Calculated properties

YRh₂In (P4/mmm, No. 123) | DFT-r2SCAN | Y 4d partial density of states at the Fermi level per eV per Y atom 0.061 | Rh 4d partial density of states at the Fermi level per eV per Rh atom 0.12 | In 5s partial density of states at the Fermi level per eV per In atom 0.060 | In 5p partial density of states at the Fermi level per eV per In atom 0.18
TiPdB (Cmcm, No. 63) | DFT-r2SCAN | Ti 3d partial density of states at the Fermi level per eV per Ti atom 0.73 | Pd 4d partial density of states at the Fermi level per eV per Pd atom 0.28 | B 2p partial density of states at the Fermi level per eV per B atom 0.13
Sc₂Ti₄In₃C₃ (C2/c, No. 15) | DFT-r2SCAN | Sc 3d partial density of states at the Fermi level per eV per Sc atom 0.58 | Ti 3d partial density of states at the Fermi level per eV per Ti atom 0.78 | In 5s partial density of states at the Fermi level per eV per In atom 0.043 | In 5p partial density of states at the Fermi level per eV per In atom 0.19 | C 2p partial density of states at the Fermi level per eV per C atom 0.057
V₈CN₂ (C2/m, No. 12) | DFT-r2SCAN | V 3d partial density of states at the Fermi level per eV per V atom 0.78 | C 2p partial density of states at the Fermi level per eV per C atom 0.058 | N 2p partial density of states at the Fermi level per eV per N atom 0.072
Cr₂SnV₃(PO₄)₆ (P1, No. 1) | r2SCAN+U | Cr 3d partial density of states at the Fermi level per eV per Cr atom 3.21 | Sn 5s partial density of states at the Fermi level per eV per Sn atom 0.005 | Sn 5p partial density of states at the Fermi level per eV per Sn atom 0.003 | V 3d partial density of states at the Fermi level per eV per V atom 0.15 | P 3p partial density of states at the Fermi level per eV per P atom 0.015 | O 2p partial density of states at the Fermi level per eV per O atom 0.077
Hf₆CoPt₂ (Amm2, No. 38) | DFT-r2SCAN | Hf 5d partial density of states at the Fermi level per eV per Hf atom 0.91 | Co 3d partial density of states at the Fermi level per eV per Co atom 0.44 | Pt 5d partial density of states at the Fermi level per eV per Pt atom 0.21
LaRh₃Pt₂ (P6/mmm, No. 191) | DFT-r2SCAN | La 5d partial density of states at the Fermi level per eV per La atom 0.20 | La 4f partial density of states at the Fermi level per eV per La atom 0.057 | Rh 4d partial density of states at the Fermi level per eV per Rh atom 0.95 | Pt 5d partial density of states at the Fermi level per eV per Pt atom 0.43
TiMnNiAl (F4̄3m, No. 216) | DFT-r2SCAN | Ti 3d partial density of states at the Fermi level per eV per Ti atom 0.046 | Mn 3d partial density of states at the Fermi level per eV per Mn atom 0.038 | Ni 3d partial density of states at the Fermi level per eV per Ni atom 0.045 | Al 3p partial density of states at the Fermi level per eV per Al atom 0.012
ZrRuAl₃ (Pm3̄m, No. 221) | DFT-r2SCAN | Zr 4d partial density of states at the Fermi level per eV per Zr atom 0.65 | Ru 4d partial density of states at the Fermi level per eV per Ru atom 0.75 | Al 3p partial density of states at the Fermi level per eV per Al atom 0.15
HfCoP (P2₁/m, No. 11) | DFT-r2SCAN | Hf 5d partial density of states at the Fermi level per eV per Hf atom 0.33 | Co 3d partial density of states at the Fermi level per eV per Co atom 0.47 | P 3p partial density of states at the Fermi level per eV per P atom 0.069
SrInAs (Pnma, No. 62) | r2SCAN+rVV10 | Sr 4d partial density of states at the Fermi level per eV per Sr atom 0.093 | In 5s partial density of states at the Fermi level per eV per In atom 0.030 | In 5p partial density of states at the Fermi level per eV per In atom 0.15 | As 4s partial density of states at the Fermi level per eV per As atom 0.026 | As 4p partial density of states at the Fermi level per eV per As atom 0.074
K₂LiCrSe₄ (Fddd, No. 70) | r2SCAN+rVV10 | Cr 3d partial density of states at the Fermi level per eV per Cr atom 0.96 | Se 4p partial density of states at the Fermi level per eV per Se atom 0.30